Calculated properties

r2SCAN+rVV10 predicts that the reaction SiMe3(NMe2) → SiMe3* + NMe2* (dissociative adsorption) on O(2×1)/W(110) (θ = 0.50 ML, threefold hollow) (1.13 nm² cell) has a Si-N distance at the transition state (a bond that the reaction breaks) of 2.21 Å and a lower bound on the transition state's imaginary frequency of 70 cm-1. r2SCAN+rVV10 gives the reaction SiMe2(nBu)(NMe2) → SiMe2(nBu)* + NMe2* (SiMe2(nBu)(NMe2) = butyl(dimethylamino)dimethylsilane) on clean (0001) surface of ruthenium (1.01 nm² cell) (remark: crowded by its periodic images) a Si-N distance at the transition state (a bond that the reaction breaks) of 1.96 Å and a lower bound on the transition state's imaginary frequency of 92 cm-1.